hydrogenated amorphous silicon carbonitride (SiCN:H) with 39% H (modelled as Si36N22C28H54), reaction Si-H + H2S → Si-SH + H2 of one molecule with one Si-H bond, at one 1.5 Å bond picked as typical, with the attacked Si bonded to 1 H, 1 N and 2 C, and the leaving H to 1 Si / r²SCAN on r²SCAN+rVV10 geometries (remark: not checked against measurements; the glass is a bond-switching model) / ΔE(free molecule + empty glass → pre-reaction complex): -0.18 eV